First-principles data

1. YLi₅F₈ (I4̄m2, no. 119): HSE06 density ρ 3.249 g/cm3, nearest-neighbor distance averaged over all atoms 1.944 Å, lattice constant a 6.637 Å, c lattice constant 6.394 Å, average Y-site bond length (8 nearest neighbors) 2.279 Å
2. Ca₂FeCo₃Si₂P₂ (C2, no. 5): r2SCAN density ρ 5.017 g/cm3, nearest-neighbor distance averaged over all atoms 2.362 Å, lattice constant a 5.395 Å, unit cell dimension b 9.797 Å, c lattice constant 5.397 Å, β (conventional cell) 90.03 °
3. Hf₃MoSe₅Te₃ (P3m1, no. 156): r²SCAN+rVV10 density ρ 7.559 g/cm3, nearest-neighbor distance averaged over all atoms 2.705 Å, lattice constant a 3.730 Å, c lattice constant 25.68 Å, average Mo-site bond length (6 nearest neighbors) 2.682 Å
4. ordered SrSe₀.₅Te₀.₅ (R3̄m, no. 166): r2SCAN density ρ 4.631 g/cm3, nearest-neighbor distance averaged over all atoms 3.215 Å, lattice constant a 4.586 Å, c lattice constant 22.55 Å, average Sr-site bond length (6 nearest neighbors) 3.248 Å
5. FrCdI3 (Pm-3m): HSE06 density ρ 5.487 g/cm3, nearest-neighbor distance averaged over all atoms 3.252 Å, lattice constant a 6.007 Å, mean interatomic distance between iodine and its 2 nearest neighbouring atoms 3.003 Å
6. TiSi₄C₅ (I4̄, no. 82): r2SCAN density ρ 3.363 g/cm3, nearest-neighbor distance averaged over all atoms 1.902 Å, lattice constant a 6.996 Å, c lattice constant 4.445 Å, average Ti-site bond length (4 nearest neighbors) 2.031 Å
7. LuScO₃ (P2₁/m, no. 11): r2SCAN density ρ 7.423 g/cm3, nearest-neighbor distance averaged over all atoms 2.091 Å, lattice constant a 5.697 Å, unit cell dimension b 3.603 Å, c lattice constant 5.849 Å, β (conventional cell) 93.30 °
8. KLi₂SeCl (I4mm, no. 107): HSE06 density ρ 2.353 g/cm3, nearest-neighbor distance averaged over all atoms 2.664 Å, lattice constant a 4.185 Å, c lattice constant 13.49 Å, average K-site bond length (20 nearest neighbors) 3.868 Å